Simulation summary

crystal, functional, C-O stretch of atop CO [cm⁻¹]
"Os3Ge/Os(0001), 285 °C", RPBE harmonic vibrations, 2002
Cu3Pt/Cu(111) at 150 °C, RPBE harmonic vibrations, 2048
Ni3Pd/Ni(111) under +2% strain at 220 °C, RPBE harmonic vibrations, 2030
"Rh3Au/Ir(111) at +1.5% strain, 110 °C", RPBE harmonic vibrations, 2024
Rh3Ag/Rh(111) under +2% strain at 150 °C, RPBE harmonic vibrations, 2012
platinum on rhenium on ruthenium (0001) at a temperature of 200 °C, RPBE harmonic vibrations, 2064